Calculated properties

At the r2SCAN level, ZnS in P3m1, no. 156 (under biaxial strain of +2% in the (112̄0) plane, other dimensions fixed) shows a nearest-neighbor distance averaged over all atoms of 2.360 Å, a d_min(S–first shell) of 2.359 Å and a first-shell S bond distance (max.) of 2.375 Å.

According to HISS, GaAl₃AsP₂Sb in Amm2, no. 38 has a theoretical Vickers hardness (Hv, empirical model) of 7.243 GPa, a speed of sound (longitudinal, polycrystalline) of 6.217 km/s, a S-wave velocity of the polycrystalline material of 3.591 km/s and a θD from elastic constants of 418.3 K.